formula & space group & system & functional & result \\
\hline
MnNi₂Al₃ & P4/mmm & - & PBEsol & lowest zone-center optical phonon frequency (negative if imaginary) 145.2 cm⁻¹ \\
MgCd₃S₃Se & P3m1 & 1 GPa & r2SCAN & lowest zone-center optical phonon frequency (negative if imaginary) 31.41 cm⁻¹; ε_∞ (isotropic average) 5.136; direction-averaged n(0) 2.266 \\
RhCoAl₂ & Fm3̄m & - & BEEF-vdW & lowest zone-center optical phonon frequency (negative if imaginary) 211.9 cm⁻¹ \\
LaNaOSe & P4/nmm & - & SevenNet-l3i5 (machine-learned potential) & lowest zone-center optical phonon frequency (negative if imaginary) 52.77 cm⁻¹ \\